Simulation summary

Ti4C3As (space group P63/mmc) by r2SCAN meta-GGA -> mean Bader atomic volume of titanium 8.4 Å^3, mean Bader atomic volume of carbon 13.1 Å^3, mean Bader atomic volume of arsenic 20.6 Å^3
BMnW (space group #12) by r2SCAN meta-GGA -> mean Bader atomic volume of tungsten 14.7 Å^3, mean Bader atomic volume of manganese 10.7 Å^3, mean Bader atomic volume of boron 8.0 Å^3
VFe2Pt8 (space group C2/m) by r2SCAN meta-GGA -> mean Bader atomic volume of vanadium 9.1 Å^3, mean Bader atomic volume of iron 9.7 Å^3, mean Bader atomic volume of platinum 16.6 Å^3
Br4K2NaTl (space group #10) by r2SCAN+rVV10 -> mean Bader atomic volume of potassium 21.8 Å^3, mean Bader atomic volume of sodium 10.7 Å^3, mean Bader atomic volume of thallium 31.9 Å^3, mean Bader atomic volume of bromine 44.8 Å^3
GaIn2Mg6 (space group #12) by r2SCAN meta-GGA -> mean Bader atomic volume of magnesium 9.9 Å^3, mean Bader atomic volume of indium 48.7 Å^3, mean Bader atomic volume of gallium 40.5 Å^3
Ba2Rh5Sn4 (space group #69) by r2SCAN meta-GGA -> mean Bader atomic volume of barium 26.4 Å^3, mean Bader atomic volume of rhodium 22.7 Å^3, mean Bader atomic volume of tin 21.6 Å^3
AuCaF4 (space group #140) by r2SCAN meta-GGA -> mean Bader atomic volume of calcium 11.4 Å^3, mean Bader atomic volume of gold 19.3 Å^3, mean Bader atomic volume of fluorine 13.4 Å^3
Be2EuP2 (space group #164) by r2SCAN meta-GGA -> mean Bader atomic volume of europium 18.8 Å^3, mean Bader atomic volume of beryllium 2.5 Å^3, mean Bader atomic volume of phosphorus 29.7 Å^3
Cu2NiSc (space group #139) by r2SCAN meta-GGA -> mean Bader atomic volume of scandium 9.8 Å^3, mean Bader atomic volume of nickel 14.8 Å^3, mean Bader atomic volume of copper 14.1 Å^3
Cl4InK2Tl (space group #10) by r2SCAN+rVV10 -> mean Bader atomic volume of potassium 21.0 Å^3, mean Bader atomic volume of thallium 32.4 Å^3, mean Bader atomic volume of indium 31.5 Å^3, mean Bader atomic volume of chlorine 35.9 Å^3
CdSe4SnTl2 (space group #121) by r2SCAN+rVV10 -> mean Bader atomic volume of thallium 27.9 Å^3, mean Bader atomic volume of cadmium 20.3 Å^3, mean Bader atomic volume of tin 19.7 Å^3, mean Bader atomic volume of selenium 31.8 Å^3
BNiRu2Y (space group #123) by r2SCAN meta-GGA -> mean Bader atomic volume of yttrium 13.2 Å^3, mean Bader atomic volume of nickel 13.2 Å^3, mean Bader atomic volume of ruthenium 17.8 Å^3, mean Bader atomic volume of boron 7.5 Å^3
Ca2Ge2PtSi (space group #69) by r2SCAN meta-GGA -> mean Bader atomic volume of calcium 14.0 Å^3, mean Bader atomic volume of platinum 30.3 Å^3, mean Bader atomic volume of germanium 25.2 Å^3, mean Bader atomic volume of silicon 20.9 Å^3
Fe2Pd3 (space group Cmcm) by r2SCAN meta-GGA -> mean Bader atomic volume of iron 10.9 Å^3, mean Bader atomic volume of palladium 16.4 Å^3
Ca2Ga4PdZn3 (space group #115) by r2SCAN meta-GGA -> mean Bader atomic volume of calcium 14.4 Å^3, mean Bader atomic volume of palladium 22.6 Å^3, mean Bader atomic volume of zinc 18.6 Å^3, mean Bader atomic volume of gallium 20.2 Å^3
GaPt6Zn8 (space group #148) by r2SCAN meta-GGA -> mean Bader atomic volume of platinum 21.0 Å^3, mean Bader atomic volume of zinc 12.9 Å^3, mean Bader atomic volume of gallium 12.2 Å^3
Co4Ni7Pt (space group #2) by r2SCAN meta-GGA -> mean Bader atomic volume of cobalt 10.5 Å^3, mean Bader atomic volume of nickel 10.6 Å^3, mean Bader atomic volume of platinum 16.3 Å^3
FeKSe2 (space group #15) by r2SCAN+rVV10 -> mean Bader atomic volume of potassium 22.0 Å^3, mean Bader atomic volume of iron 12.8 Å^3, mean Bader atomic volume of selenium 36.7 Å^3
Co2GeLa2 (space group #15) by r2SCAN meta-GGA -> mean Bader atomic volume of lanthanum 22.1 Å^3, mean Bader atomic volume of cobalt 17.3 Å^3, mean Bader atomic volume of germanium 23.7 Å^3
HfMoNbZn (space group #99) by r2SCAN meta-GGA -> mean Bader atomic volume of hafnium 15.3 Å^3, mean Bader atomic volume of niobium 16.2 Å^3, mean Bader atomic volume of molybdenum 19.9 Å^3, mean Bader atomic volume of zinc 17.5 Å^3
BLiS3Sr (space group #62) by r2SCAN meta-GGA -> mean Bader atomic volume of lithium 3.7 Å^3, mean Bader atomic volume of strontium 18.6 Å^3, mean Bader atomic volume of boron 4.4 Å^3, mean Bader atomic volume of sulfur 31.7 Å^3
KCdGeAs2 (space group P-1) by r2SCAN+rVV10 -> mean Bader atomic volume of potassium 21.8 Å^3, mean Bader atomic volume of cadmium 22.1 Å^3, mean Bader atomic volume of germanium 18.8 Å^3, mean Bader atomic volume of arsenic 33.5 Å^3
Cu10ZnFe4Sn5S20 (space group I-42m) by r2SCAN meta-GGA -> mean Bader atomic volume of copper 13.8 Å^3, mean Bader atomic volume of zinc 13.3 Å^3, mean Bader atomic volume of iron 13.1 Å^3, mean Bader atomic volume of tin 18.8 Å^3, mean Bader atomic volume of sulfur 24.6 Å^3
Co8FeIr2 (space group #12) by r2SCAN meta-GGA -> mean Bader atomic volume of iron 10.9 Å^3, mean Bader atomic volume of cobalt 10.7 Å^3, mean Bader atomic volume of iridium 16.3 Å^3